Calculated properties

- P4/mmm NbRu(101) on F-43m ErAuSn(100): r2SCAN+rVV10 with HSE06 band edges (remark: this method failed a lab check: a barrier's change between two metals on one substrate; 4f levels left out) Ec − EF at the interface 0.181 eV, EF − Ev at the interface -0.155 eV
- monolayer MoS2 on VS2: r2SCAN+rVV10 unrelaxed work of separation W_sep 0.367 J m-2, interfacial separation d_int 3.08 Å, WF of the contact 5.67 eV, vacuum level with the sheet relative to that without it -0.114 eV
- rhombohedral PdCoO2(0001)/tetragonal InGaAs2(100) [zincblende (110)] junction, coincidence cell 4: r2SCAN+rVV10 (remark: this method failed a lab check: work of separation) ideal work of separation 3.07 J m-2
- Al/amorphous ZrO2 stack: r2SCAN (remark: a learned potential made the glass; this method failed a lab check: effective work function on HfO₂) eWF 3.62 eV